First-principles data

r²SCAN ΔSCF on r²SCAN+rVV10 geometries predicts that an Al atom (in AlCl; bonded to Cl, and to 3 O of the surface) of the adsorbed product of the step O-H* + O-AlMeCl* → (O)2AlCl* + CH4 (earlier: AlMe2Cl monomer binds at O-H and loses Me as CH4) on amorphous InGaZnO4 with 6.9 OH groups/nm² (coverage 0.86 per nm²) (remark: not checked against measurements; one small patch, and a learned potential made the glass; the surface is metastable, as it has a lower form; the product may have lower forms) has an Al 2p3/2 BE shift from the vapor-phase Me2AlCl value for Al with bonds to 2 C and Cl of -2.05 eV, an initial-state term of the Al 2p3/2 core-level shift versus Al with 2 C and Cl neighbours in AlMe2Cl vapour of -0.92 eV and a final-state relaxation contribution to the Al 2p3/2 BE shift with respect to the Al atom bonded to 2 C and Cl in the gas-phase dimethylaluminum chloride molecule of -1.13 eV.

r2SCAN meta-GGA predicts that an O atom (bonded to 1 Ga and 3 Zn; 3.32 Å from the defect) at interstitial H (charge -1; as a hydroxyl; nearest metals Zn at 2.5 Å, Ga at 2.5 Å, Zn at 2.6 Å, Zn at 2.7 Å and Zn at 3.0 Å) in amorphous Ga-Zn oxide (Ga:Zn = 1:2) (remark: not checked against measurements; a learned potential made the glass; metals trap two of the electrons, and in HSE06 such forms are almost never as stable as charge +1; includes a lasting rearrangement of the glass; without the cell's charged background, about 0.2 eV higher per unit of positive charge; with the core hole its sign may differ) has an initial-state O 1s core-level binding energy shift relative to the O average in the defect-free film of 0.29 eV and an initial-state oxygen 1s core-electron binding energy minus that of the same atom without the defect of 0.30 eV.

spin-polarized r²SCAN+rVV10 on geometries relaxed without spin gives an orthorhombic (Pca2_1) Hf0.5Zr0.5O2(001) ferroelectric capacitor with Ti-terminated TiN(111) electrodes at zero bias (8 cation planes thick, ordered alloy, rock-salt TiN strained to fit the film, abrupt single-domain model, polarization counted from cubic fluorite, with 1/2 O added and 1/2 H added for each outermost cation at its top interface, polarized toward the top interface) (remark: not checked against measurements; the reference film became distorted at an interface; includes any change in the interface's reconstruction) an energy of OH addition to the stoichiometric interface with respect to O2 and H2 at 0 K, uncorrected of -6.30 eV per OH added.

ωB97M-V//ωB97X-D3(BJ) predicts that the gas-phase reaction Hf(CH3O)3Cp + SiH(OSiH3)3 → Hf(Si(OSiH3)3)(CH3O)3 + CpH (second reactant: a molecular model of a hydride; surface modeled: silica) (remark: another of the model's groups binds in the highest saddle, which may lie too low) has an Eckart κ(T) for the highest transition state at T = 100 °C of 1, an Eckart κ(T) for the highest transition state at T = 200 °C of 1, an Eckart κ(T) for the highest transition state at T = 300 °C of 1 and an Eckart κ(T) for the highest transition state at T = 400 °C of 1.

PBE0-D3(BJ)/SMD//B3LYP-D4 predicts that the aqueous-phase reaction of H2O2 with the zirconium silicate model cluster Zr(OSiH3)2(OH)–OSiH3 that breaks the Zr–O bond but preserves the O–O bond (3 further explicit waters, etchant at 1 mol/L, a path on which the metal first binds the new group) (remark: this method missed its lab check; includes the metal's uptake of water; the metal may hold too few waters; forms with a further bridge, which can be much lower, were left out) has a complexation free energy at 25 °C (reactant complex minus separated reactants) of -14.5 kJ/mol, a ΔG of TS1 for Zr-O bond formation at 25 °C with respect to the separate reactants of 9.0 kJ/mol, a G_rel of the 1st intermediate (intact bond, new metal-bound group other than H2O, T = 25 °C, referenced to separated reactants) of -9.5 kJ/mol, a ΔG‡ of TS2 (2 H transfers) measured from the separated reactants at 25 °C of 7.6 kJ/mol, a Gibbs free energy of the second intermediate (bond intact, new non-water ligand on the metal) relative to the separated reactants at 25 °C of -8.5 kJ/mol and a Gibbs energy ΔG of transition state 3 (involving 2 hydrogen transfers) at 25 °C referenced to the reactants at infinite separation of -2.1 kJ/mol.

ωB97X-D3(BJ) predicts that the gas-phase abstraction Rh(C2H4)2(acac) + F → Rh(CH3C(O)CHC(CH2)O)(C2H4)2 + HF (acac: acetylacetonate) has a r(C–H) of the reacting bond in the first reactant of 1.10 Å, a Mayer bond order (MBO) of the reactive C–H bond in the first reactant of 0.96, a Hirshfeld atomic charge on rhodium in reactant 1 of 0.36 e and a q_Hirshfeld(C) at the reaction site in the first reactant of -0.12 e.

r²SCAN molecular dynamics predicts that the recoil ejection of RuCl from the surface of (0001) surface of ruthenium, initially bare, with 7.9 chlorine atoms added per square nanometer (kick along the outward normal to the group fragment of 1 Ru and 1 Cl as a whole with ligands that it shared with its neighbours, which has 9 Ru-Ru, 2 Ru-Cl and 2 Cl-Ru bonds to the surface and whose Ru lies 2.09 Å below the highest atom, 0.76 nm² cell at 0 K, one trajectory after a recoil of 10.08 eV) has a rise of the fragment of 1 Ru and 1 Cl (at 129.54 fs) of 3.54 Å, a rise of the fragment of 1 Ru and 1 Cl (at 154.46 fs) of 4.01 Å, a rise of the fragment of 1 Ru and 1 Cl (at 183.98 fs) of 4.50 Å, a rise of the fragment of 1 Ru and 1 Cl (at 218.86 fs) of 5.00 Å and a rise of the fragment of 1 Ru and 1 Cl (at 263.52 fs) of 5.53 Å.

LAK on r²SCAN geometries gives an O atom (bonded to 4 In; 3.34 Å from the defect) at an O vacancy (charge 0; the missing O was bonded to 1 In, 2 Ga and 1 Zn; nearest metals Ga at 1.6 Å, Ga at 1.6 Å, In at 2.2 Å, Zn at 2.4 Å and In at 3.7 Å) in amorphous In-Ga-Zn-O (In:Ga:Zn = 2:1:1) (remark: such values missed their lab check; a learned potential made the glass; the sign means little, as η is near 1) a ¹⁷O QCC (C_Q) of 1.73 MHz.

r²SCAN+rVV10 gives a Ge3≡Ge• dangling bond near the Al2O3/Ge(001) interface (0.7 Å into the Ge from interface 1, the upper (001) face of Ge against Al2O3, total charge 0, reaction: Ge-H + H′2 → Ge-H′ + HH′) (remark: one path at one site in one model; an end point may not be fully relaxed; the path dips below its start; not checked against measurements) a total-energy change from initial to final state of 0.00 eV.

PBEsol on HSE06 geometries predicts that a carbon–arsenic defect pair (C_i–As_C) in carbon in No. 227 (charge +2, spin 1/2, about Cs symmetry, nucleus: C with 4 C at 1.52 to 1.55 Å, 2.29 Å from the atom with the most spin, mean of 2 alike) has a carbon-13 contact hyperfine coupling of 26.4 MHz, an axial component b of the carbon-13 hyperfine tensor (A∥ = a + 2b) of 5.03 MHz and a ∫(ρ↑ − ρ↓) dV over the atom's Voronoi cell of 0.037 electrons.

RPBE//r²SCAN+rVV10 predicts that the reaction Ga(CH3COO)* + Cl* + CH3COOH(g) → Ga(CH3COO)2* + HCl(g) at a top Ga atom (originally bonded to 3 N and 2 Cl) on GaN(0001):Cl (3 Cl per 4 top Ga) (1.05 nm² cell) (remark: not checked against measurements; a state may be metastable; the polar slab has an unscreened field) has a ΔE of ligand uptake of 2.53 eV.

r2SCAN meta-GGA predicts that the oxygen vacancy near the interface between a HfO2/SiO2 stack and Si0.5Ge0.5(001) strained to the silicon lattice (0.3 Å into the Si0.5Ge0.5 from interface 1, the upper (001) face of Si0.5Ge0.5 against SiO2, total charge 0, reaction: Si-Si + HF → Si-F + H-Si) (remark: one path at one site in one model; an end point may not be fully relaxed; more than one step, with one saddle converged; the path dips below its start; only H's modes are counted; not checked against measurements) has a ZPE(TS) − ZPE(initial state), H isotope of -0.161 eV, a zero-point energy correction to the forward activation energy, with deuterium of -0.114 eV, a zero-point correction to the reverse barrier with hydrogen of -0.071 eV, a ZPE correction to the reverse activation energy (D) of -0.051 eV, a zero-point energy contribution to ΔE of reaction, with hydrogen of -0.090 eV and a zero-point vibrational energy (ZPVE) correction to the energy of reaction, deuterium case of -0.064 eV.

LAK on r²SCAN geometries gives an O atom (bonded to 2 In and 1 Ga; 2.53 Å from the defect) at an O vacancy holding one H (charge -1; as H on metal; the missing O was bonded to 2 In and 2 Ga; nearest metals In at 1.9 Å, Ga at 2.1 Å, In at 2.2 Å, Ga at 2.3 Å and Ga at 3.4 Å) in amorphous In-Ga oxide (In:Ga = 2:1) (remark: such values missed their lab check; a learned potential made the glass; it may ionize in a larger cell; metals trap two of the electrons, and in HSE06 such forms are almost never as stable as charge +1; includes a lasting rearrangement of the glass) a ¹⁷O QCC (C_Q) of 4.84 MHz.

HSE06 hybrid DFT predicts that rhodium incorporated on the gallium sublattice (RhGa) in zinc blende gallium phosphide in No. 216 (in its lowest form at each charge) (remark: the spin is unsure; not checked against measurements) has a relaxation volume ΔV_rel of the 0 charge state of -6.2 Å³, a lower bound over defect orientations of the formation energy change per unit tensile biaxial strain in the (001) plane, defect charge 0 of -44 meV/%, an upper bound over defect orientations of the formation energy change per unit tensile biaxial strain in the (001) plane, defect charge 0 of 80 meV/%, a rate of change of the formation energy with uniaxial-stress tensile strain along [110], q = 0, lowest value over orientations of -96 meV/% and a dE_f/dε for uniaxial stress ∥ [110] (ε > 0 in tension, q = 0, max. over orientations) of 53 meV/%.

rev-vdW-DF2//r²SCAN+rVV10 gives the etch step (*Ge)Si(OH)3 + H(g) → *Ge• + SiH(OH)3(g) (H• breaking the last Si-Ge back bond, from the Si side) on Ge(111) capped by a monolayer of H, one on each topmost Ge (1.25 nm² cell) (remark: r2SCAN+rVV10 missed its lab check on barriers; no saddle was found; semilocal DFT tends to lower or remove radicals' barriers) an overall activation barrier including product desorption (maximum energy increase from any state to a subsequent one) of 0.24 eV.

HSE06 hybrid DFT predicts that a C vacancy near the interface of nitrided SiO2 on the polar faces of 4H-SiC (1.3 Å into the 4H-SiC from interface 1, the Si face, (0001), of 4H-SiC against nitrided SiO2, at a site bonded to 4 Si) (remark: one site in one model) has a net spin moment, q = -1 of 1 μB, a shortest Si–Si internuclear distance across the vacancy with defect charge q = -1 of 2.41 Å and a maximum Hirshfeld spin moment on a single atom (Si), charge state -1 of 0.24 μB.

r2SCAN meta-GGA gives a Ga atom (bonded to 5 O; 3.98 Å from the defect) at an O vacancy with two H 2.2 and 4.7 Å away (charge +2; as one H on metal and a hydroxyl; the missing O was bonded to 2 In, 1 Ga and 1 Zn; the metals nearest to the vacant site are Zn at 2.0 Å, Ga at 2.1 Å, In at 2.5 Å, In at 2.9 Å and Ga at 3.2 Å) in amorphous In-Ga-Zn oxide (In:Ga:Zn = 1:2:1) (remark: not checked against measurements; a learned potential made the glass; without the cell's charged background, about 0.2 eV higher per unit of positive charge; with the core hole its sign may differ) an initial-state Ga 1s core-level binding energy shift relative to the Ga average in the defect-free film of 0.16 eV and an initial-state gallium 1s core-electron binding energy minus that of the same atom without the defect of 0.15 eV.

r²SCAN ΔSCF gives an O atom (of a hydroxyl; neighbours Ga at 1.90 Å (which has 5 O), Zn at 2.02 Å (4 O); H at 0.973 Å; 0.97 Å from the defect) at interstitial H (charge +1; as a hydroxyl; nearest metals Ga at 2.4 Å, Ga at 2.4 Å, Zn at 2.5 Å, Zn at 2.6 Å and Zn at 2.9 Å) in Ga-Zn-O in the amorphous phase (Ga:Zn at. ratio 1:1) (remark: a learned potential made the glass; without the cell's charged background, about 0.2 eV higher per unit of positive charge) an O 1s core-level shift (CLS) from the mean O binding energy in the pristine film of 1.04 eV.

r2SCAN meta-GGA gives substitutional O (O_Ni) in the off-centre configuration in dinickel silicide in No. 62 (the 4c Ni site whose nearest neighbor is Si at 2.29 Å) (remark: not checked against measurements) a formation energy relative to the most stable O site in the extreme Ni-rich limit, where a native defect has zero formation energy of 0.58 eV.

HISS gives an O vacancy with added S near the interface of amorphous HfO2 on amorphous SiO2 (0.3 Å into the amorphous HfO2 from interface 1) (remark: one site in one model; shallow levels aren't counted; the passivant doesn't stay bonded at the defect; includes a wider rearrangement of the stack; a more oxidized form may be more stable; a charge that is stable in HSE06 wasn't tried in r2SCAN) a q(EF = E_VBM), a-HfO2 of 6 e and a stable charge state at the CBM of amorphous HfO2 of -2 e.

TASK on r²SCAN geometries predicts that tantalum-doped cubic SrTiO3 (space group Pm-3m), 3.7% Ti-site substitution, 6.2×10²⁰ cm⁻³ (periodic array of neutral dopants, at the undoped r2SCAN lattice, no spin-orbit coupling) (remark: not checked against measurements; forms that distort the whole host were lower) has a ratio of free-electron concentration to dopant concentration of 1.

GGA-PBEsol gives Pt_i diffusion in cubic boron arsenide in No. 216 (path: the lowest for long-range travel, charge 0) (remark: not checked against measurements) a migration energy ΔEm of 1.24 eV, an activation volume for migration (positive when the barrier increases with pressure) of 5.5 Å³, a strain derivative of the migration barrier for biaxial strain in the (001) plane (tensile positive), minimum over orientations of -105 meV/%, a maximum ∂Em/∂ε_biax over orientations, (001) plane, tensile strain positive of -6 meV/%, a min. dE_m/dε over orientations (uniaxial stress ∥ [110], tensile ε > 0) of -97 meV/% and a maximum strain derivative of the migration barrier over orientations, uniaxial stress along [110] (tensile strain positive) of 91 meV/%.

LC-ωPBE-D3(BJ)/SMD//B3LYP-D4 with no outer waters predicts that the aqueous conversion of [Ti(C6H6O7)(OH)(H2O)2]⁺ (distorted octahedral, singlet, ligand bound by 1 alcohol O and 2 carboxyl O, protonated at carboxyl O ×2) to [Ti(C6H7O7)(OH)2(H2O)2]⁺ (octahedral, singlet, ligand bound by 1 alcohol OH and 1 carboxyl O, protonated at carboxyl O ×2 and coordinated alcohol O) (balanced by liquid water; ligand, in any protonation state: citrate) (remark: not checked against measurements) has a Gibbs energy change under standard-state conditions at 25 °C of 19.3 kJ/mol.

optB88-vdW//rev-vdW-DF2 predicts that the reaction Al(CH3CH(CH2)CH3)3* → Al(CH3CH(CH2)CH3)2* + CH3CH(CH2)CH3* on Al/Ni-terminated NiAl(110) precovered with 1.8 CH3CH(CH2)CH3 per nm² (1.64 nm² cell) (remark: the same calculation in rev-vdW-DF2 missed its lab check on clean surfaces' barriers; the clean surface's value is doubtful) has a transition-state energy relative to that on the clean surface, both referenced to the gas phase of -0.23 eV.